Computed values

r²SCAN predicts that gadolinium aluminate (R-3c, rhombohedral) (at 600 K) has a lattice thermal conductivity κ_L of an individual 100 nm crystallite along the a axis of 2.9 W/mK, an intragranular κ_lat along the b axis (grain size 100 nm) of 2.9 W/mK and a lattice contribution to the thermal conductivity along c within one grain of size 100 nm of 3.8 W/mK. r²SCAN gives Sr2RuNbO6 (I4/m, tetragonal) (at 300 K) a lattice thermal conductivity κ_L of an individual 100 nm crystallite along the a axis of 3.6 W/mK, an intragranular κ_lat along the b axis (grain size 100 nm) of 3.6 W/mK and a lattice contribution to the thermal conductivity along c within one grain of size 100 nm of 4.3 W/mK. r2SCAN+U and HSE06 predicts that YMnO3 (P63cm) has a frequency of the most intense IR-active phonon of 245 cm-1, an intensity of the strongest infrared line of 1299 km/mol, a total infrared absorption intensity of 4762 km/mol and a highest longitudinal-optic (LO) polar mode frequency of 774 cm-1. HSE06 with spin–orbit coupling gives electrons in the conduction band of ordered In0.125Ga0.875As (F-43m, cubic) a (S²σ/τ)_max at T = 300 K of 1.2 ×10¹⁰ W/(m K² s), a (S²σ/τ)_max at T = 600 K of 8.8 ×10¹⁰ W/(m K² s) and a (S²σ/τ)_max at T = 900 K of 24 ×10¹⁰ W/(m K² s). r2SCAN with spin–orbit coupling predicts that p-type transport in ordered Bi2Te0.5S2.5 (C2/m, monoclinic) (remark: The undoped crystal's own electrons and holes change the coefficient by 10 μV/K or more up to 10¹⁸ per cm³ at 300 K, up to 10²⁰ at 600 K and up to 10²⁰ at 900 K, and the second set's often at heavier doping and lower temperature too. Those values, of which some even have their sign reversed, hang on the gap, and on giving electrons and holes the same relaxation time. r2SCAN usually makes a gap too narrow. HSE06 gives these bands a gap of 0.33 eV) has a Seebeck coefficient at 300 K and a carrier concentration of 1e+18 cm⁻³ of 356 uV/K, a Seebeck coefficient at 300 K and a carrier concentration of 1e+19 cm⁻³ of 336 uV/K, a Seebeck coefficient at 300 K and a carrier concentration of 1e+20 cm⁻³ of 162 uV/K and a Seebeck coefficient at 300 K and a carrier concentration of 1e+21 cm⁻³ of 45 uV/K. r2SCAN with spin–orbit coupling predicts that K2AuP (Cmcm, orthorhombic) (remark: The undoped crystal's own electrons and holes change the coefficient by 10 μV/K or more up to 10¹⁹ per cm³ at 900 K, and the second set's often at heavier doping and lower temperature too. Those values hang on the gap, and on giving electrons and holes the same relaxation time. r2SCAN usually makes a gap too narrow. HSE06 gives these bands a gap of 1.41 eV) has an undoped a-axis Seebeck coefficient at 600 K of -811 uV/K, an undoped a-axis Seebeck coefficient at 900 K of -568 uV/K, a S_b (undoped, 600 K) of -358 uV/K, a S_b (undoped, 900 K) of -280 uV/K, an undoped c-axis Seebeck coefficient at 600 K of -804 uV/K and an undoped c-axis Seebeck coefficient at 900 K of -556 uV/K. r²SCAN gives LaB2O4F (Pbca) an optical permittivity ε_opt of 2.95, a lattice contribution to the static dielectric constant of 7.09, a refr. index of 1.72, a n_max − n_min of 0.108, a reflectance in the transparent region below the gap of 0.070 and an electronic polarizability of 8.99 Å³ per formula unit. HSE06 with spin–orbit coupling gives p-type transport in 2H-silicon carbide a (S²σ/τ)_max at T = 300 K subject to abs(S) ≥ 100 μV/K of 10 ×10¹⁰ W/(m K² s). r²SCAN predicts that Zr2Pt2AlBi (I-42d) has a Zr RMS displacement per axis at 298 K of 0.065 Å, a Pt RMS displacement per axis at 298 K of 0.067 Å, an Al RMS displacement per axis at 298 K of 0.077 Å and a Bi RMS displacement per axis at 298 K of 0.068 Å. r²SCAN gives BaO (P63/mmc) a maximum phonon frequency of 418 cm-1, an average phonon wavenumber of 166 cm-1, a Debye temperature from the mean phonon frequency of 318 K, a largest gap in the phonon spectrum of 0 cm-1, a zero-point vibrational energy of 30.9 meV/atom and an isochoric specific heat capacity (298 K) of 0.305 J g⁻¹ K⁻¹. Experiment gives BaO (NaCl structure, Fm-3m) a Debye temperature of 291 K (from elastic constants, from measured elastic constants). r²SCAN gives Ag2Ga2SeS3 (C2) (remark: signs depend on the cell's orientation) a piezoelectric strain tensor component d34 of 9.8 pC/N and a piezoelectric strain tensor component d36 of 9.6 pC/N. r²SCAN predicts that B35 CoSn has a centroid of the Co-projected phonon DOS of 187 cm-1 and a centroid of the Sn-projected phonon DOS of 132 cm-1.